crystal & case & theory & remark & root-mean-square width of the entire electron spin resonance spectrum arising from indium, gallium and hydrogen hyperfine interactions [mT] & overall ESR hyperfine broadening from In, Ga and H nuclei (standard deviation σ, single dominant nucleus excluded) [mT] & unpaired-spin participation ratio relative to the cell size (about 170 atoms) \\
\hline
amorphous InGaZnO4 of low density (5.24 g/cm³) & O vacancy holding two H (charge +1; as one H on metal and a hydroxyl; the missing O was bonded to 1 In, 1 Ga and 1 Zn; nearest metals Ga at 1.7 Å, Zn at 2.0 Å, Zn at 2.9 Å, In at 3.0 Å and In at 3.6 Å) & HSE06 on r2SCAN geometries & not checked against measurements; a learned potential made the glass & 578.5 & 44.3 & 0.028 \\